formula	space group	case	theory	remark	conduction-band effective mass [m0]	observed
Lu2CCl2	R-3m	+1% uniaxial strain along [1-100]	r2SCAN+D3(BJ)	doubtful	0.50	-
TaNiBa4O8	Cmmm	-	r2SCAN	-	1.03	-
1T-HfSe2	P-3m1	-	HSE06+D3	-	0.46	-
RbAlSe2O8	P-3m1	at 4 GPa	r2SCAN	-	0.50	-
AlRbAsH	P63mc	on the lattice of RbAlPH	r2SCAN	-	0.44	-
ZrBaO3	I4/mcm	+4.5% shear strain between [100] and [001]	r2SCAN	-	0.52	-
Cs3TaO2S2	Imm2	-	PBEsol	-	0.54	-
Sr10N4SeS3	P1	-3% biaxial strain in the (010) plane	PBEsol	-	0.28	-
C46H26Br6N8O12	P-1	at 3 GPa	rVV10	doubtful	4.11	-
Hg2PbMgTe4	I-42m	-	MGGAC	-	0.24	-
chalcopyrite ZnSiAs2	I-42d	+1.2% uniaxial strain along [001]	PBEsol	-	0.07	-
BaP2O6	C2/c	-	PBEsol	-	0.52	-
Pb5H10N2Te2	C2/c	at 6 GPa	rVV10	-	0.53	-
In2GaAlP4	R3m	-	LDA	-	0.11	-
AgHF2	P63/mmc	-	MS1	-	0.58	-
Zr2HfS6	C2/m	-	GLLB-SC	doubtful	0.71	-
Li5PO5	C2/m	-	PBEsol	doubtful	0.78	-
AuAg3O6	P1	-	PBEsol+D3(BJ)	-	0.91	-
Pb4ZnSSe4	I4/m	-	r2SCAN	-	0.24	-
C18H10Cl2O2S2	P-1	at 1 GPa	r2SCAN+D3(BJ)	doubtful	5.04	-
C4Cl3CoO4Ge	R3	at 2 GPa	HSE06+D3(BJ)	-	1.79	-
TiSi2O6	C222	at 5 GPa	optB88-vdW	doubtful	2.82	-
CS2	P42/mnm	at 1.5 GPa	LDA	-	0.69	-
perovskite YbKF3	-	-	r2SCAN+rVV10	-	0.52	-
Ba3GeS4	P4/mmm	-	PBEsol	-	0.26	-
Pb3STe2	Immm	-	PBEsol	doubtful	0.13	-
21R-SiC	R3m	-	r2SCAN	-	0.49	SiC (alpha, wurtzite, P63mc): electron mass 0.6 m_e (300 K)
Hg2K2STeSe	Cm	-	r2SCAN	-	0.17	-
Zn3STe2	P3m1	+1% uniaxial strain along [1-100]	AK13	-	0.28	-
Sn2SrBa2O7	I4/mmm	at 10 GPa	r2SCAN	-	0.39	-
Cu2Mg2Ba3Sb4	P-3m1	-	r2SCAN	-	0.63	-
Na3Ba3Sb2Bi	P-62m	+2.4% shear strain between [11-20] and [0001]	HSE06	-	0.15	-